Computed values

With PET-OMat-S (machine-learned potential), we obtain for Al1 As1 Hf1 Te2 Zr1 (P-4m2) (2/2 superlattice) a VRH shear modulus G of 53.09 GPa, a modulus of elasticity (Hill average) of 131.5 GPa, an elastic stiffness c11 of 146.7 GPa, an elastic stiffness c12 of 67.62 GPa, an elastic stiffness c13 of 57.63 GPa and an elastic stiffness c33 of 108.0 GPa.
Calculations on ordered Ge0.5Sn0.25Si0.25O2 (P1) (1/1 superlattice) with MACE-MPA-0+D3(BJ) (machine-learned potential) yield a VRH shear modulus G of 21.12 GPa, a modulus of elasticity (Hill average) of 44.88 GPa, an ω_max(Γ) of the simulation cell of 987.0 cm-1, a Poisson's ratio (Voigt–Reuss–Hill average) of 0.062, a polycrystalline P-wave velocity of 3.478 km/s and a shear sound speed (polycrystalline) of 2.376 km/s.
With PET-OMat-S (machine-learned potential), we obtain for Cd2Zn2SeTe3 (Pmm2) a VRH shear modulus G of 17.90 GPa, a modulus of elasticity (Hill average) of 46.79 GPa, a Poisson's ratio (Voigt–Reuss–Hill average) of 0.307, a polycrystalline P-wave velocity of 3.438 km/s, a shear sound speed (polycrystalline) of 1.814 km/s and a θ_D^el of 191.8 K.
Calculations on Co1 Cu1 Ge1 Mn2 Sn1 (P3m1) (2/2 superlattice) with PET-OMat-S (machine-learned potential) yield a VRH shear modulus G of 28.34 GPa, a modulus of elasticity (Hill average) of 77.25 GPa, a Poisson's ratio (Voigt–Reuss–Hill average) of 0.363, a polycrystalline P-wave velocity of 3.993 km/s, a shear sound speed (polycrystalline) of 1.852 km/s and a θ_D^el of 256.5 K.